Simulation summary

Q: What does DD-PBE0 on HSE06 geometries give for a pair made of sulfur at a substitutional site and zinc at a substitutional site in diamond cubic silicon (#227) (charge +1, spin 1/2, about Cs symmetry, nucleus: Zn with 3 Si at 2.34 to 2.41 Å and 1 S at 2.59 Å, part of the defect, 2.41 Å from the atom with the most spin) (remark: probably depends on the cell's size)?
A: The Voronoi spin population of the atom is 0.095 electrons.

Q: What does r²SCAN on HSE06 geometries give for a calcium atom occupying a hafnium lattice site in baddeleyite-type hafnium oxide (charge -1, spin 1/2, about C1 symmetry, nucleus: Hf with 7 O at 2.04 to 2.22 Å, 2.2 Å from the atom with the most spin) (remark: this charge is never the stable one)?
A: The Voronoi spin population of the atom is -0.012 electrons.

Task: estimate the r²SCAN on HSE06 geometries result for a chromium atom occupying a hafnium lattice site in HZO (#7) (polar orthorhombic phase, Hf and Zr in alternate (001) planes, charge -1, spin 3/2, about C1 symmetry, nucleus: Cr with 6 O at 1.94 to 2.21 Å, part of the defect and with the most spin).
Answer: Voronoi spin population of the atom 2.848 electrons

Q: What does r²SCAN on HSE06 geometries give for interstitial Ir in 4H-SiC (P63mc) (4H polytype, charge +2, spin 1/2, about Cs symmetry, nucleus: Si with 4 C at 1.77 to 2.05 Å and 1 Ir at 2.20 Å, 2.2 Å from the atom with the most spin, mean of 2 alike) (remark: this charge is never the stable one; sensitive to the k-mesh)?
A: The Voronoi spin population of the atom is 0.034 electrons.

Q: What does DD-PBE0 on HSE06 geometries give for interstitial iridium in beta-silicon nitride (#176) (charge 0, spin 1/2, about C1 symmetry, nucleus: Si with 4 N at 1.72 to 1.74 Å, 3.54 Å from the atom with the most spin)?
A: The Voronoi spin population of the atom is 0.008 electrons.

Q: What does DD-PBE0 on HSE06 geometries give for La on Hf's site next to Si on Hf's site in HfSiO4 (I41/amd) (charge -2, spin 1/2, about C1 symmetry, nucleus: La with 8 O at 2.29 to 2.46 Å, part of the defect, 3.29 Å from the atom with the most spin)?
A: The Voronoi spin population of the atom is 0.001 electrons.

Task: estimate the HSE06 result for cobalt at a substitutional site in diamond-cubic germanium (at the measured lattice, charge 0, spin 1/2, about C3v symmetry, nucleus: Ge with 4 Ge at 2.44 to 2.45 Å, 4.01 Å from the atom with the most spin, mean of 3 alike) (remark: may be spin-contaminated).
Answer: Voronoi spin population of the atom 0.005 electrons, PAW-sphere s spin population of the atom 0.004 electrons and Nd↑ − Nd↓ in the atom's PAW sphere -0.001 electrons

Q: What does HSE06 give for a pair made of a vacancy on the yttrium sublattice and interstitial hydrogen in cubic yttrium oxide (charge -1, spin 1/2, on the Y site with 6 O at a mean 2.28 Å, about C1 symmetry, nucleus: Y with 6 O at 2.12 to 2.39 Å, 2.39 Å from the atom with the most spin) (remark: this charge is never the stable one)?
A: The Voronoi spin population of the atom is -0.006 electrons, the PAW-sphere s spin population of the atom is -0.001 electrons, the net p-electron spin within the atom's projector augmented-wave sphere is -0.004 electrons and the Nd↑ − Nd↓ in the atom's PAW sphere is -0.007 electrons.

Q: What does DD-PBE0 on HSE06 geometries give for Ni on Zr's site in monoclinic ZrO2 (P21/c) (charge 0, spin 1, about C1 symmetry, nucleus: Zr with 7 O at 2.05 to 2.28 Å, 3.87 Å from the atom with the most spin) (remark: a lower, rearranged state exists)?
A: The Voronoi spin population of the atom is -0.011 electrons.

Q: What does DD-PBE0 on HSE06 geometries give for N on O's site next to N on O's site in hexagonal La2O3 (P-3m1) (charge -1, spin 1/2, on the O site with 6 La at a mean 2.73 Å and the O site with 4 La at a mean 2.39 Å, about Cs symmetry, nucleus: La with 2 N at 2.34 to 2.78 Å and 5 O at 2.37 to 2.83 Å, 2.78 Å from the atom with the most spin, mean of 2 alike) (remark: this charge is never the stable one)?
A: The Voronoi spin population of the atom is 0.008 electrons.

Q: What does r²SCAN on HSE06 geometries give for a pair made of a carbon atom occupying an oxygen lattice site and an yttrium atom occupying an aluminum lattice site in α-alumina (#167) (charge +1, spin 1/2, about C1 symmetry, nucleus: Y with 6 O at 2.06 to 3.06 Å and 1 C at 2.49 Å, part of the defect, 2.49 Å from the atom with the most spin) (remark: a lower, rearranged state exists)?
A: The Voronoi spin population of the atom is 0.041 electrons.

Q: What does HSE06 give for a pair made of a carbon atom occupying an arsenic lattice site and a vacancy on the arsenic sublattice in zincblende gallium arsenide (charge +1, spin 1/2, about Cs symmetry, nucleus: Ga with 4 As at 2.45 to 2.48 Å, 4.0 Å from the atom with the most spin, mean of 2 alike) (remark: this charge is never the stable one)?
A: The Voronoi spin population of the atom is 0.015 electrons, the PAW-sphere s spin population of the atom is 0.004 electrons, the net p-electron spin within the atom's projector augmented-wave sphere is 0.007 electrons and the Nd↑ − Nd↓ in the atom's PAW sphere is 0.002 electrons.

Task: estimate the HSE06 result for a pair made of a magnesium atom occupying a titanium lattice site and a vacancy on the oxygen sublattice in rutile titanium dioxide (charge -1, spin 1/2, about C1 symmetry, nucleus: Ti with 6 O at 1.91 to 2.03 Å, 3.53 Å from the atom with the most spin, mean of 2 alike).
Answer: Voronoi spin population of the atom 0.015 electrons, PAW-sphere s spin population of the atom 0.001 electrons and Nd↑ − Nd↓ in the atom's PAW sphere 0.015 electrons